DFT results

Al2O3, primary knock-on oxygen atom, corundum structure, bonded to 4 Al, 190-atom cell at 0 K, kicked about 3° off [0001], 49° from pointing at a bonded neighbour, on a line that passes 0.3 Å from the O atom 4.3 Å ahead, one trajectory after a recoil of 35.7 eV; r2SCAN molecular dynamics; PKA kinetic energy at t = 2.74 fs: 32.88 eV; PKA kinetic energy at t = 3.88 fs: 30.33 eV; PKA kinetic energy at t = 5.69 fs: 25.44 eV; PKA kinetic energy at t = 8.42 fs: 18.29 eV; PKA kinetic energy at t = 12.56 fs: 12.59 eV; PKA kinetic energy at t = 18.56 fs: 7.27 eV